First-principles data

Compound & Case & Method & Remark & Result \\
\hline
a-InGaO (In:Ga = 2:1) & O atom (bonded to 3 In and 1 Ga at 2.00 to 2.29 Å), no defects, quench #7 & LAK on r²SCAN geometries & such values missed their lab check; a learned potential made the glass; the sign means little, as η is near 1 & oxygen-17 quadrupolar coupling C_Q -1.95 MHz \\
glassy Ga$_2$O$_3$ & O atom (bonded to 3 Ga; 2.70 Å from the defect) at an O vacancy with one H 2.5 Å away (charge -1; as H on metal; the missing O was bonded to 3 Ga; the metals nearest to the vacant site are Ga at 1.1 Å, Ga at 1.6 Å, Ga at 2.5 Å, Ga at 3.1 Å and Ga at 3.4 Å) & LAK on r²SCAN geometries & such values missed their lab check; a learned potential made the glass; metals trap two of the electrons & oxygen-17 quadrupolar coupling C_Q 5.39 MHz \\
amorphous Ga-Zn oxide (Ga:Zn = 2:1) & O atom (bonded to 3 Ga; 3.11 Å from the defect) at an O vacancy holding one H (charge +1; as H on metal; the missing O was bonded to 2 Ga and 2 Zn; nearest metals Ga at 2.2 Å, Zn at 2.4 Å, Ga at 2.4 Å, Zn at 2.6 Å and Ga at 3.5 Å) & HSE06 on r²SCAN geometries & such values missed their lab check; a learned potential made the glass; the sign means little, as η is near 1 & oxygen-17 quadrupolar coupling C_Q 4.28 MHz \\
amorphous InGaZnO_x (In/Ga/Zn molar ratio 1/2/1) & O atom (bonded to 1 Ga and 3 Zn; to 1 Ga and 2 Zn without the defect; 2.75 Å from the defect) at interstitial H (charge -1; as H on metal; nearest metals Zn at 1.6 Å, Ga at 1.8 Å, Ga at 2.6 Å, Ga at 3.2 Å and In at 3.2 Å) & HSE06 on r²SCAN geometries & such values missed their lab check; a learned potential made the glass; usually not the lowest form at this charge; includes a lasting rearrangement of the glass & oxygen-17 quadrupolar coupling C_Q -3.59 MHz \\
amorphous In-Ga-Zn oxide (In:Ga:Zn = 2:1:3) & O atom (bonded to 1 In, 1 Ga and 1 Zn; to 2 In, 1 Ga and 1 Zn without the defect; 1.70 Å from the defect) at interstitial H (charge -1; as a hydroxyl; nearest metals Zn at 2.4 Å, Zn at 2.5 Å, Ga at 2.5 Å, In at 2.8 Å and Ga at 3.0 Å) & r2SCAN & such values missed their lab check; a learned potential made the glass; metals trap two of the electrons, and in HSE06 such forms are almost never as stable as charge +1; includes a lasting rearrangement of the glass & oxygen-17 quadrupolar coupling C_Q 2.07 MHz; quadrupolar asymmetry parameter η$_Q$ 0.75 \\
a-GaZnO (Ga:Zn = 5:1) & O atom (bonded to 3 Ga; 3.62 Å from the defect) at interstitial H (charge +1; as a hydroxyl; nearest metals Ga at 2.4 Å, Zn at 2.6 Å, Ga at 2.6 Å, Zn at 3.1 Å and Ga at 3.1 Å) & HSE06 on r²SCAN geometries & such values missed their lab check; a learned potential made the glass; includes a lasting rearrangement of the glass & oxygen-17 quadrupolar coupling C_Q 6.54 MHz \\
a-InGaO (In:Ga = 3:1) & O atom (bonded to 3 In at 2.05 to 2.10 Å), no defects, quench #7 & r²SCAN with semicore states & such values missed their lab check; a learned potential made the glass & oxygen-17 quadrupolar coupling C_Q 4.47 MHz \\
a-InZnO (In:Zn = 5:1) & O atom (bonded to 4 In; 3.63 Å from the defect) at an O vacancy holding two H (charge +2; as one H on metal and a hydroxyl; the missing O was bonded to 3 In; nearest metals In at 2.0 Å, In at 2.3 Å, In at 2.7 Å, Zn at 2.8 Å and In at 3.5 Å) & r2SCAN & such values missed their lab check; a learned potential made the glass & oxygen-17 quadrupolar coupling C_Q 2.47 MHz; quadrupolar asymmetry parameter η$_Q$ 0.67 \\
amorphous InGaZnO_x (In/Ga/Zn molar ratio 5/1/6) & O atom (bonded to 2 In and 2 Zn; 3.48 Å from the defect) at an O vacancy holding one H (charge -1; as H on metal; the missing O was bonded to 2 In and 2 Zn; nearest metals Zn at 1.8 Å, In at 1.9 Å, In at 1.9 Å, Zn at 2.5 Å and Zn at 3.1 Å) & LAK on r²SCAN geometries & such values missed their lab check; a learned potential made the glass; the structure isn't a minimum in HSE06; metals trap two of the electrons, and in HSE06 such forms are almost never as stable as charge +1 & oxygen-17 quadrupolar coupling C_Q 2.62 MHz \\
amorphous InGaZnO_x (In/Ga/Zn molar ratio 3/2/1) & O atom (bonded to 1 In, 2 Ga and 1 Zn; 3.13 Å from the defect) at an O vacancy (charge 0; the missing O was bonded to 3 In and 1 Zn; nearest metals In at 1.9 Å, Zn at 1.9 Å, In at 2.1 Å, In at 3.2 Å and Zn at 3.5 Å) & LAK on r²SCAN geometries & such values missed their lab check; a learned potential made the glass; it may ionize in a larger cell & oxygen-17 quadrupolar coupling C_Q 0.90 MHz \\
a-InZnO (In:Zn = 2:1) & O atom (bonded to 3 In and 1 Zn; 3.63 Å from the defect) at an O vacancy (charge 0; the missing O was bonded to 3 In and 1 Zn; nearest metals In at 1.7 Å, In at 2.2 Å, Zn at 2.3 Å, In at 2.7 Å and Zn at 3.4 Å) & r2SCAN & such values missed their lab check; a learned potential made the glass; it may ionize in a larger cell & oxygen-17 quadrupolar coupling C_Q 3.72 MHz; quadrupolar asymmetry parameter η$_Q$ 0.86 \\
a-GaZnO (Ga:Zn = 1:2) & O atom (bonded to 1 Ga and 2 Zn; 3.73 Å from the defect) at interstitial H (charge -1; as a hydroxyl; nearest metals Zn at 2.4 Å, Zn at 2.4 Å, Zn at 2.4 Å, Zn at 2.7 Å and Ga at 2.9 Å) & r2SCAN & such values missed their lab check; a learned potential made the glass; it may ionize in a larger cell; metals trap two of the electrons, and in HSE06 such forms are almost never as stable as charge +1; includes a lasting rearrangement of the glass & oxygen-17 quadrupolar coupling C_Q -4.43 MHz; quadrupolar asymmetry parameter η$_Q$ 0.88 \\